Computed values

| crystal | symmetry | system | method | remark | result |
|---|---|---|---|---|---|
| Al | Fm-3m, no. 225 | F on an interstitial site at the 90° (edge) 1/2⟨110⟩ dislocation, b = 1/2⟨110⟩, ξ ∥ ⟨112⟩, (111) glide plane, defect repeated periodically every 9.8 Å along the line | PBEsol | the same calculation in r2SCAN missed its lab check | binding energy to the dislocation (positive if they attract) 0.57 eV |
| clean Si(100)-p(2×2) buckled-dimer surface after addition of 6.8 HCl per nm² | - | recoil ejection of SiCl3 from the surface, COM kick to SiCl3 along the outward normal, E_recoil = 4.343 eV, 1 Si-Si bond to slab, group's Si at depth 1.03 Å from topmost atom, A_cell = 1.18 nm², T = 0 K, one run | r2SCAN molecular dynamics | - | force pulling the SiCl3 back (at 22.79 fs) 1.95 eV/Å; force pulling the SiCl3 back (at 44.79 fs) 2.10 eV/Å; force pulling the SiCl3 back (at 73.39 fs) 2.13 eV/Å; force pulling the SiCl3 back (at 112.99 fs) 1.85 eV/Å; force pulling the SiCl3 back (at 200.99 fs) 0.21 eV/Å |